Calculated properties

Calculations on a (001)-oriented surface of tetragonal CeIr2Zn2 [I4/mmm, No. 139] with learned potential, on a structure that it relaxed and DFT didn't yield a N adsorption energy from a machine-learned potential (geometry optimized with that potential, not DFT) of 0.10 eV, an O adsorption energy from a machine-learned potential (geometry optimized with that potential, not DFT) of -0.75 eV and a ΔΔE_ads(N − O) with both relaxation and energies from a machine-learning interatomic potential and no DFT relaxation of 0.86 eV. Calculations on a (001)-oriented surface of tetragonal Rh4Ir5Au [P4mm, No. 99] with learned potential, on a structure that it relaxed and DFT didn't yield a N adsorption energy from a machine-learned potential (geometry optimized with that potential, not DFT) of -0.11 eV, an O adsorption energy from a machine-learned potential (geometry optimized with that potential, not DFT) of 0.57 eV and a ΔΔE_ads(N − O) with both relaxation and energies from a machine-learning interatomic potential and no DFT relaxation of -0.68 eV. Calculations on a (010)-oriented surface of orthorhombic YCoGa2 [Cmcm, No. 63] with learned potential, on a structure that it relaxed and DFT didn't yield a N adsorption energy from a machine-learned potential (geometry optimized with that potential, not DFT) of -0.72 eV. With learned potential, on a structure that it relaxed and DFT didn't, we obtain for a (0001)-oriented surface of rhombohedral ScCoNi [R3m, No. 160] a N adsorption energy from a machine-learned potential (geometry optimized with that potential, not DFT) of -1.66 eV. Calculations on a (101)-oriented surface of orthorhombic HoTcSi [Pnma, No. 62] with learned potential, on a structure that it relaxed and DFT didn't yield a N adsorption energy from a machine-learned potential (geometry optimized with that potential, not DFT) of -1.51 eV. With learned potential, on a structure that it relaxed and DFT didn't, we obtain for a (001)-oriented surface of tetragonal Rh6Ir3Au [P4/mmm, No. 123] a N adsorption energy from a machine-learned potential (geometry optimized with that potential, not DFT) of -0.12 eV, an O adsorption energy from a machine-learned potential (geometry optimized with that potential, not DFT) of 0.57 eV and a ΔΔE_ads(N − O) with both relaxation and energies from a machine-learning interatomic potential and no DFT relaxation of -0.69 eV. With learned potential, on a structure that it relaxed and DFT didn't, we obtain for a (011)-oriented surface of orthorhombic LiTi2Os3Si3 [Amm2, No. 38] a N adsorption energy from a machine-learned potential (geometry optimized with that potential, not DFT) of -1.65 eV. Calculations on a (11-23)-oriented surface of rhombohedral Sc2Co3Cu [R-3m, No. 166] with learned potential, on a structure that it relaxed and DFT didn't yield a N adsorption energy from a machine-learned potential (geometry optimized with that potential, not DFT) of -1.93 eV.